DFT results

Crystal; Space group; Functional; Result
Y2AgAu4Al3; P-4m2; r2SCAN; "Y 4d PDOS at EF (states/eV/Y atom) 1.11; Ag 4d PDOS at EF (states/eV/Ag atom) 0.081; Au 5d PDOS at EF (states/eV/Au atom) 0.11; Al 3p PDOS at EF (states/eV/Al atom) 0.63"
SrPdGa2Si; Imm2; r2SCAN; "Sr 4d PDOS at EF (states/eV/Sr atom) 0.30; Pd 4d PDOS at EF (states/eV/Pd atom) 0.21; Ga 4s PDOS at EF (states/eV/Ga atom) 0.034; Ga 4p PDOS at EF (states/eV/Ga atom) 0.23; Si 3p PDOS at EF (states/eV/Si atom) 0.26"